Calculated properties

| Crystal | Case | Functional | Remark | Result |
|---|---|---|---|---|
| an O vacancy near the interface of SiO2 on Si(001) | 0.0 Å into the Si from interface 1, total charge 0, reaction: Si-Si + HF → Si-F + H-Si | HISS | one path at one site in one model; an end point may not be fully relaxed; more than one step, with one saddle converged; the reactants have a lower arrangement; not checked against measurements | activation energy of the forward reaction 1.61 eV |
| C dangling bond (three Si back bonds) near the interface of SiO2 with the polar faces of 4H-SiC | 0.8 Å into the 4H-SiC from interface 2, the C face, (000-1), of 4H-SiC against SiO2, total charge 0, reaction: C• + HF → C-F + H | HISS | one path at one site in one model; not checked against measurements | activation energy of the forward reaction 2.89 eV; reverse activation energy 1.28 eV; reaction energy, ΔE 1.62 eV |
| SiO2 on Si0.75Ge0.25(001) pseudomorphic to Si | Si dangling bond (backed by two Si and one Ge, a model of the Pb1 centre) near the interface, 1.0 Å into the Si0.75Ge0.25 from interface 1, total charge 0, reaction: Si• + H2 → Si-H + H | LC-ωPBE | one path at one site in one model; the same calculation in HSE06 missed its lab check | activation energy of the forward reaction 1.19 eV; reverse activation energy 0.20 eV; reaction energy, ΔE 0.99 eV |
| N dangling bond (backed by three Ga) near the interface of Si3N4 on the polar faces of GaN | 0.8 Å into the GaN from interface 2, the N face, (000-1), of GaN against Si3N4, total charge 0, reaction: N• + H2 → N-H + H | r2SCAN | one path at one site in one model; the released atom ends up bonded, not free; the reactants have a lower arrangement; not checked against measurements | activation energy of the forward reaction 0.23 eV |